{"compound": "OH-covered a-SiO2 with 4.1 OH nm⁻²", "system": "reaction O-H* + O-Hf(MeCp)2(OMe)* → (O)2Hf(MeCp)2* + MeOH (later ligand exchange; following O-H* + Hf(MeCp)2Me(OMe) → O-Hf(MeCp)2(OMe)* + CH4; the grafted Hf is bonded to one O of the surface), 1.45 nm² supercell", "method": "r2SCAN+rVV10", "remark": "this method missed its lab check on barriers; one patch of a glass that a learned potential made", "activation energy barrier (Ea) [eV]": 0.84, "Ea,rev (from adsorbed products) [eV]": 0.25, "overall reaction barrier, maximum energy rise from any state to a subsequent state, including product desorption [eV]": 1.04}
{"compound": "Si(111) terminated with one H per outermost Si atom", "system": "etch step (*Si)SiH3 + H(g) → *Si• + SiH4(g) (H• breaking the last Si-Si back bond; once the site has reacted with 2 H2), 1.15 nm² supercell", "method": "r2SCAN+rVV10", "remark": "this method missed its lab check on barriers; no saddle was found; semilocal DFT tends to lower or remove radicals' barriers", "reaction barrier with respect to the path's starting point [eV]": 0.00}